First-principles data

Calculations on the complex formed by the Cu interstitial and a substitutional Ca impurity at the Hf site (Cu_i–Ca_Hf) in monoclinic hafnium oxide with HSE06 hybrid DFT yield a metastable (-/2-) thermodynamic transition level above the valence band edge of 5.31 eV, a metastable (-/2-) thermodynamic transition level below the conduction band edge of 0.38 eV, a metastable (2-/3-) thermodynamic transition level above the valence band edge of 5.06 eV and a metastable (2-/3-) thermodynamic transition level below the conduction band edge of 0.62 eV.
Calculations on a substitutional Al impurity at the Si site (AlSi) in magnesium metasilicate in Pbca, no. 61 (site 8c at 0.2 0.03 0.84) with r²SCAN with HSE06 band edges yield a (0/-) thermodynamic transition level above the valence band edge of 1.57 eV and a (0/-) thermodynamic transition level below the conduction band edge of 5.20 eV.